SnY4TeSe2 (space group #10) was studied in r²SCAN+rVV10, where its colour CIELAB (L*) equals 64, its colour CIELAB (a*) equals -1, its colour CIELAB (b*) equals -1 and its colour CIELAB (C*) equals 1.

VW2Mo5 (space group I4/mmm) was studied in r²SCAN, where its colour CIELAB (L*) equals 80, its colour CIELAB (a*) equals 2, its colour CIELAB (b*) equals 1 and its colour CIELAB (C*) equals 2.

Al2Pt9Nb (space group #123) was studied in r²SCAN, where its colour CIELAB (L*) equals 83, its colour CIELAB (a*) equals -2, its colour CIELAB (b*) equals 0.00 and its colour CIELAB (C*) equals 2.

Within r²SCAN, Zr3C (space group R-3m) is found to have a colour CIELAB (L*) of 68, a colour CIELAB (a*) of 1, a colour CIELAB (b*) of -6 and a colour CIELAB (C*) of 6.

Zn2Ag9Sc3 (space group #71) was studied in r²SCAN, where its colour CIELAB (L*) equals 80, its colour CIELAB (a*) equals 4, its colour CIELAB (b*) equals 8 and its colour CIELAB (C*) equals 9.

Sn3Cu2Sr2 (space group #63) was studied in r²SCAN, where its colour CIELAB (L*) equals 78, its colour CIELAB (a*) equals -3, its colour CIELAB (b*) equals 2 and its colour CIELAB (C*) equals 4.

Within r²SCAN, Ga3Pd4CaSr2 (space group #115) is found to have a colour CIELAB (L*) of 79, a colour CIELAB (a*) of 2, a colour CIELAB (b*) of 12 and a colour CIELAB (C*) of 12.

Within r²SCAN, Sn7Os3 (space group #229) is found to have a colour CIELAB (L*) of 68, a colour CIELAB (a*) of 0.00, a colour CIELAB (b*) of -12 and a colour CIELAB (C*) of 12.